Simulation summary

We ran rev-vdW-DF2 on adsorbed CHCHCHCO on Ru(0001) and found that its shortest bond from adsorbate C to surface Ru is 2.07 Å, its shortest bond from adsorbate H to surface Ru is 2.01 Å, its shortest bond from adsorbate O to surface Ru is 2.08 Å, its longest C-H bond length within the adsorbate is 1.15 Å, its longest C-C bond length within the adsorbate is 1.46 Å and its C-O bond length within the adsorbate is 1.29 Å.